r2SCAN (VASP, relaxed, spin orbit: False) predicts that Sb_Ge at film site 4 of the a-Ti0.50(Si,Ge)0.50/Si0.5Ge0.5 contact (6-fold Ti coordination, sample 21) has a segregation energy relative to the bulk of -1.37 eV, a change in electron barrier height (ΔΦB,n) of 0.0207 eV and a ΔV on dopant incorporation of 7.70 Å^3. r2SCAN (VASP, relaxed) predicts that an amorphous Ti0.50Si0.50 contact on Si (sample 1) with B at void site 2 of the film, next to 1 Ti and 3 Si atoms has a segregation energy relative to the bulk of -0.598 eV, a change in electron barrier height (ΔΦB,n) of 0.0314 eV and a ΔV on dopant incorporation of 2.72 Å^3.